First-principles data

Compound  Space group  Case  Theory  Remark  Mean electron effective mass [electron masses]
NaMnH3  Pm-3m  -  r2SCAN  not the ground state  1.19
Hf2 S6 Ti1  C2/m, #12  +2% biaxial (001) strain at constant perpendicular cell length  r²SCAN+D3(BJ)  doubtful  0.94
Ge1 O2 Pb1  P4mm, #99  -  PBE  -  0.29
Hf2SnGeO8  Cmmm  -0.5% biaxial strain in the (001) plane  PBEsol  -  0.34